DFT results

YNiGa4 (space group Cmcm); r²SCAN; rms displacement at 298 K (Ga, a) 0.095 Å; rms displacement at 298 K (Ga, b) 0.090 Å; rms displacement at 298 K (Ga, c) 0.099 Å
magnesium pyrovanadate (space group C2/m); r²SCAN; rms displacement at 298 K (Mg, a) 0.093 Å; rms displacement at 298 K (Mg, b) 0.083 Å; rms displacement at 298 K (Mg, c) 0.095 Å; rms displacement at 298 K (V, a) 0.123 Å; rms displacement at 298 K (V, b) 0.079 Å; rms displacement at 298 K (V, c) 0.083 Å
dicalcium cuprate (space group Immm); r²SCAN; rms displacement at 298 K (Ca, a) 0.075 Å; rms displacement at 298 K (Ca, b) 0.080 Å; rms displacement at 298 K (Ca, c) 0.068 Å; rms displacement at 298 K (Cu, a) 0.083 Å; rms displacement at 298 K (Cu, b) 0.055 Å; rms displacement at 298 K (Cu, c) 0.061 Å
Li5NbO5 (space group C2/c); r²SCAN; rms displacement at 298 K (O, a) 0.089 Å; rms displacement at 298 K (O, b) 0.100 Å; rms displacement at 298 K (O, c) 0.088 Å
GaSnON (space group Pca21); r2SCAN+rVV10; rms displacement at 298 K (Ga, a) 0.069 Å; rms displacement at 298 K (Ga, b) 0.083 Å; rms displacement at 298 K (Ga, c) 0.068 Å; rms displacement at 298 K (Sn, a) 0.087 Å; rms displacement at 298 K (Sn, b) 0.082 Å; rms displacement at 298 K (Sn, c) 0.086 Å
CaMg5Bi4 (space group P-3m1); r2SCAN+rVV10; rms displacement at 298 K (Ca, c) 0.118 Å; rms displacement at 298 K (Ca, perpendicular to c) 0.126 Å; rms displacement at 298 K (Mg, c) 0.135 Å; rms displacement at 298 K (Mg, perpendicular to c) 0.136 Å; rms displacement at 298 K (Bi, c) 0.111 Å; rms displacement at 298 K (Bi, perpendicular to c) 0.119 Å
Na4B2O5 (space group C2/c); r²SCAN; rms displacement at 298 K (O, a) 0.094 Å; rms displacement at 298 K (O, b) 0.101 Å; rms displacement at 298 K (O, c) 0.122 Å
HfVO4 (space group P2/c); r2SCAN+U; rms displacement at 298 K (O, a) 0.068 Å; rms displacement at 298 K (O, b) 0.068 Å; rms displacement at 298 K (O, c) 0.069 Å
Nb3SeBr7 (space group P3m1); r2SCAN+rVV10; rms displacement at 298 K (Nb, c) 0.104 Å; rms displacement at 298 K (Nb, perpendicular to c) 0.081 Å; rms displacement at 298 K (Se, c) 0.099 Å; rms displacement at 298 K (Se, perpendicular to c) 0.094 Å; rms displacement at 298 K (Br, c) 0.120 Å; rms displacement at 298 K (Br, perpendicular to c) 0.101 Å
calcium copper selenite (space group C2/c); r²SCAN; rms displacement at 298 K (Ca, a) 0.116 Å; rms displacement at 298 K (Ca, b) 0.103 Å; rms displacement at 298 K (Ca, c) 0.091 Å; rms displacement at 298 K (Cu, a) 0.123 Å; rms displacement at 298 K (Cu, b) 0.080 Å; rms displacement at 298 K (Cu, c) 0.090 Å
SrB2C2 (space group I4/mcm); r²SCAN; rms displacement at 298 K (Sr, c) 0.073 Å; rms displacement at 298 K (Sr, perpendicular to c) 0.071 Å; rms displacement at 298 K (B, c) 0.077 Å; rms displacement at 298 K (B, perpendicular to c) 0.058 Å; rms displacement at 298 K (C, c) 0.093 Å; rms displacement at 298 K (C, perpendicular to c) 0.056 Å
zircon-type scandium phosphate (space group I41/amd); r²SCAN; rms displacement at 298 K (Sc, c) 0.057 Å; rms displacement at 298 K (Sc, perpendicular to c) 0.064 Å; rms displacement at 298 K (P, c) 0.049 Å; rms displacement at 298 K (P, perpendicular to c) 0.059 Å; rms displacement at 298 K (O, c) 0.068 Å; rms displacement at 298 K (O, perpendicular to c) 0.081 Å
sodium disilicate (space group Pbcn); r²SCAN; rms displacement at 298 K (Na, a) 0.105 Å; rms displacement at 298 K (Na, b) 0.111 Å; rms displacement at 298 K (Na, c) 0.125 Å; rms displacement at 298 K (Si, a) 0.079 Å; rms displacement at 298 K (Si, b) 0.073 Å; rms displacement at 298 K (Si, c) 0.082 Å
Mn2(PO4)Cl (space group Pna21); r2SCAN+U; rms displacement at 298 K (Mn, a) 0.095 Å; rms displacement at 298 K (Mn, b) 0.101 Å; rms displacement at 298 K (Mn, c) 0.101 Å; rms displacement at 298 K (P, a) 0.084 Å; rms displacement at 298 K (P, b) 0.084 Å; rms displacement at 298 K (P, c) 0.075 Å
BaVAs2O8 (space group P21/c); r2SCAN+U; rms displacement at 298 K (As, a) 0.087 Å; rms displacement at 298 K (As, b) 0.085 Å; rms displacement at 298 K (As, c) 0.082 Å; rms displacement at 298 K (O, a) 0.116 Å; rms displacement at 298 K (O, b) 0.117 Å; rms displacement at 298 K (O, c) 0.119 Å
CuCoPtS4 (space group Imma); r²SCAN; rms displacement at 298 K (Pt, a) 0.060 Å; rms displacement at 298 K (Pt, b) 0.056 Å; rms displacement at 298 K (Pt, c) 0.057 Å; rms displacement at 298 K (S, a) 0.069 Å; rms displacement at 298 K (S, b) 0.069 Å; rms displacement at 298 K (S, c) 0.068 Å